Simulation summary

1. θ-CuAl2(101) (Al/Cu termination) with a N(CH3)3 adlayer, 1.41 nm² cell: rev-vdW-DF2 (remark: not checked against measurements) coverage-averaged adsorption energy at 0.7/nm², per adsorbate, negative when stable -1.04 eV, coverage-averaged adsorption energy at 1.4/nm², per adsorbate, negative when stable -0.95 eV, coverage-averaged adsorption energy at 2.1/nm², per adsorbate, negative when stable -0.84 eV, coverage-averaged adsorption energy at 2.8/nm², per adsorbate, negative when stable -0.78 eV
2. an adlayer of CH3 on Al/Ru-terminated RuAl(110), 1.01 nm² cell: RPBE//rev-vdW-DF2 (remark: not checked against measurements) coverage-averaged adsorption energy at 10.9/nm², per adsorbate, negative when stable -0.92 eV, coverage-averaged adsorption energy at 11.8/nm², per adsorbate, negative when stable -0.74 eV
3. Rh(100) carrying a 1,3-cyclohexadiene adlayer, 1.16 nm² cell, chd: 1,3-cyclohexadiene: optB88-vdW//rev-vdW-DF2 (remark: not checked against measurements; at best metastable in rev-vdW-DF2; a forced packing, past saturation; lies above a mixture of thinner and denser layers in rev-vdW-DF2) coverage-averaged adsorption energy at 4.3/nm², per adsorbate, negative when stable -0.86 eV
4. adsorbed CH3 on Al/Cu-terminated η2-CuAl(001), axes b < c < a, 1.23 nm² cell: optB88-vdW//rev-vdW-DF2 (remark: not checked against measurements; the surface itself rearranges) coverage-averaged adsorption energy at 9.7/nm², per adsorbate, negative when stable -1.90 eV
5. Al-terminated NiAl(100) with an adlayer of AlF, 1.0 nm² cell: r²SCAN+rVV10//rev-vdW-DF2 (remark: not checked against measurements) coverage-averaged adsorption energy at 1.0/nm², per adsorbate, negative when stable -2.88 eV, coverage-averaged adsorption energy at 4.0/nm², per adsorbate, negative when stable -2.77 eV, coverage-averaged adsorption energy at 8.0/nm², per adsorbate, negative when stable -2.69 eV, coverage-averaged adsorption energy at 10.0/nm², per adsorbate, negative when stable -2.69 eV, coverage-averaged adsorption energy at 11.0/nm², per adsorbate, negative when stable -2.65 eV, coverage-averaged adsorption energy at 12.1/nm², per adsorbate, negative when stable -2.55 eV
6. MoO3/Mo(321), 1.11 nm² cell: RPBE//rev-vdW-DF2 (remark: not checked against measurements; lies above a mixture of thinner and denser layers in rev-vdW-DF2) coverage-averaged adsorption energy at 4.5/nm², per adsorbate, negative when stable -5.08 eV
7. CO/Ir(100), 1.19 nm² cell: RPBE//rev-vdW-DF2 (remark: a forced packing, past saturation) coverage-averaged adsorption energy at 15.1/nm², per adsorbate, negative when stable -0.90 eV, coverage-averaged adsorption energy at 16.8/nm², per adsorbate, negative when stable -0.53 eV